Computed values

Calculations on the gas-phase reaction Cu(nacnac)(PH3) → Cu(nacnac) + PH3 (nacnac: N,N'-dimethyl-2,4-pentanediiminato) with ωB97M-V//PBE0-D3(BJ) (remark: this method missed its lab check) yield a reaction Gibbs free energy at 500 K and 1 bar of 29 kJ mol⁻¹ and a reaction Gibbs free energy at 700 K and 1 bar of -1 kJ mol⁻¹.